Calculations on antifluorite Mg<sub>2</sub>Si with DD-RSH-CAM yield a calculated DD-RSH-CAM E<sub>g</sub>(min. direct) − E<sub>g</sub>(fundamental) of 1.87 eV. With DD-RSH-CAM with spin-orbit coupling, we obtain for monoclinic AlGa<sub>2</sub>InO<sub>6</sub> in C2/c, #15 a calculated DD-RSH-CAM E<sub>g</sub>(min. direct) − E<sub>g</sub>(fundamental) of 0.04 eV. Calculations on rhombohedral In<sub>6</sub>TeO<sub>12</sub> in R-3, #148 with DD-RSH-CAM with spin-orbit coupling yield a calculated DD-RSH-CAM E<sub>g</sub>(min. direct) − E<sub>g</sub>(fundamental) of 0.00 eV. With DD-RSH-CAM with spin-orbit coupling, we obtain for ilmenite-type VCuO<sub>3</sub> in R-3, #148 a calculated DD-RSH-CAM E<sub>g</sub>(min. direct) − E<sub>g</sub>(fundamental) of 0.02 eV. With DD-RSH-CAM with spin-orbit coupling, we obtain for monoclinic TiBr<sub>4</sub> a calculated DD-RSH-CAM E<sub>g</sub>(min. direct) − E<sub>g</sub>(fundamental) of 0.03 eV. Calculations on orthorhombic Pa<sub>2</sub>Pb<sub>2</sub>O<sub>7</sub> in Cmmm, #65 with DD-RSH-CAM with spin-orbit coupling yield a calculated DD-RSH-CAM E<sub>g</sub>(min. direct) − E<sub>g</sub>(fundamental) of 0.76 eV. Calculations on orthorhombic NbAgCs<sub>2</sub>Se<sub>4</sub> in Fddd, #70 with DD-RSH-CAM with spin-orbit coupling yield a calculated DD-RSH-CAM E<sub>g</sub>(min. direct) − E<sub>g</sub>(fundamental) of 0.14 eV. With DD-RSH-CAM with spin-orbit coupling, we obtain for tetragonal BeZnSi<sub>2</sub>N<sub>4</sub> in I-4, #82 a calculated DD-RSH-CAM E<sub>g</sub>(min. direct) − E<sub>g</sub>(fundamental) of 0.18 eV. Calculations on orthorhombic SbBF<sub>8</sub> in Cmcm, #63 with DD-RSH-CAM with spin-orbit coupling yield a calculated DD-RSH-CAM E<sub>g</sub>(min. direct) − E<sub>g</sub>(fundamental) of 0.00 eV. With DD-RSH-CAM with spin-orbit coupling, we obtain for monoclinic AuAgO<sub>2</sub> in P2<sub>1</sub>/c, #14 a calculated DD-RSH-CAM E<sub>g</sub>(min. direct) − E<sub>g</sub>(fundamental) of 0.26 eV. Calculations on Li4CaP2 in R-3m with DD-RSH-CAM yield a calculated DD-RSH-CAM E<sub>g</sub>(min. direct) − E<sub>g</sub>(fundamental) of 1.05 eV. With DD-RSH-CAM with spin-orbit coupling, we obtain for pyrochlore Y2Ti2O7 in Fd-3m a calculated DD-RSH-CAM E<sub>g</sub>(min. direct) − E<sub>g</sub>(fundamental) of 0.03 eV.